Computed values

An In atom (bonded to 5 O; 2.69 Å from the defect) at two interstitial H from a split H2 (charge 0; as one H on metal and a hydroxyl; the metals nearest to either H are In at 1.8 Å, Ga at 2.3 Å, In at 2.7 Å, In at 2.7 Å and In at 2.8 Å) in non-crystalline In-Ga oxide of metal composition In:Ga = 1:1 was studied in r2SCAN (remark: not checked against measurements; a learned potential made the glass; with the core hole its sign may differ), where its In 1s XPS binding energy shift (initial-state approximation) referenced to the mean of all In sites in the defect-free film equals 0.07 eV and its initial-state ΔBE(In 1s) vs. the same atom without the defect equals 0.17 eV.